## C1b MnPtSb, (110)-oriented surface, 11.0 Å film
r2SCAN results
net magnetization: 1.4 Bohr magnetons per atom

## InGaS3 (space group R32)
PBE results
remark: without LO-TO splitting
highest optical phonon frequency at Γ: 332 cm⁻¹

## rhombohedral BaHfAl4 (space group R3m), Al_Hf^0 defect, under +1% of biaxial strain in the (111) plane, 24-atom cell
PBEsol results
electronic DOS in a window of about ±0.4 eV centered on the Fermi energy: 0.546 states/eV per atom

## 2H-SiC (space group P63mc), (10-10) surface, 10.7 Å film, hydrogen-capped
PBEsol results
slab thickness between the outermost non-H nuclei: 8.856 Å
minimum pair distance r_min (H atoms omitted): 1.876 Å